Calculated properties

1. W on an Al site at the Σ7 (321)[-111] symmetric tilt grain boundary of CsCl-structured NiAl, Al substitutional site, 0.5 Å off the boundary plane, 1 solute/0.92 nm²: r2SCAN meta-GGA (remark: not checked against measurements) segregation energy relative to a substitutional site in bulk NiAl (negative = favorable segregation) -0.41 eV